Compound & Case & Method & Result \\
\hline
second transition state in the aqueous cleavage of the Si-O bond of Si(CH3)2-O in the ring Si(CH3)2O(SiH2O)3 (a cluster model of a low-k organosilicate) by F⁻ & 3 further explicit waters, etchant at 1 mol/L, associative path; at this point: Si-O breaks & B3LYP-D4/C-PCM & Si–O distance to the leaving group 2.348 Å; modulus of the imaginary frequency ω$_{i}$ 128 cm-1 \\
third transition state for cleavage of the Si–O bond in the SiO$_{2}$ cluster model SiF$_{3}$-OSiH$_{3}$ by HF$_{2}$⁻ in aqueous solution & 1 further explicit water, etchant at 1 mol/L, associative path; at this point: Si-O breaks and 2 H transfers & B3LYP-D4/C-PCM & Si–O distance to the leaving group 2.824 Å; modulus of the imaginary frequency ω$_{i}$ 67 cm-1 \\
first transition state in the aqueous cleavage of the Si-O bond of Si(OH)2F-OH by acid hydrolysis with H3O⁺ & 3 further explicit waters, etchant at 1 mol/L, associative path; at this point: Si-O forms & B3LYP-D4/C-PCM & Si–O distance to the leaving group 1.650 Å; modulus of the imaginary frequency ω$_{i}$ 141 cm-1; d(Si–O) of the forming bond 2.275 Å; angle between the incoming and leaving groups at the reaction center 80 degrees \\
intermediate in the aqueous cleavage of the Si-O bond of Si(OH)3-OSi(CH3)3 (a cluster model of a silylated oxide or low-k film) by acid hydrolysis with H3O⁺ & 3 further explicit waters, etchant at 1 mol/L, associative path; at this point: adduct & B3LYP-D4/C-PCM & Si–O distance to the leaving group 1.843 Å \\
intermediate in the aqueous cleavage of the Si-O bond of Si(CH2Cl)(CH3)2-OSiH3 (a cluster model of a silylated oxide or low-k film) by OH⁻ & 3 further explicit waters, etchant at 1 mol/L, associative path; at this point: adduct & B3LYP-D4/C-PCM & Si–O distance to the leaving group 1.968 Å \\
transition state of the gas-phase ligand exchange Rh(hfac)(CO)2 + Si2H6 → RhH(CO)2 + CF3C(O)CHC(CF3)OSiH2SiH3 & singlet path, step 1 of 2; hfac: hexafluoroacetylacetonate & ωB97X-D3(BJ) & Si–O distance (bond formed in the reaction) 3.10 Å; Si–O Mayer BO (bond made in the reaction) 0.00 \\
second transition state in the aqueous cleavage of the Si-O bond of SiH(CH3)2-OSiH3 (a cluster model of a silylated oxide or low-k film) by water (helped by H3PO4) & 3 further explicit waters, etchant at 1 mol/L, associative path; at this point: Si-O breaks and H transfer & B3LYP-D4/C-PCM & Si–O distance to the leaving group 2.306 Å; modulus of the imaginary frequency ω$_{i}$ 296 cm-1 \\
the third transition state in the aqueous cleavage of the Si-O bond of Si(OH)F2-OSiH3 (a cluster model of SiO2) by F⁻ & 4 further explicit waters, etchant at 1 mol/L, associative path; at this point: 2 H transfers & B3LYP-D4/C-PCM & Si–O distance to the leaving group 1.793 Å; modulus of the imaginary frequency ω$_{i}$ 756 cm-1 \\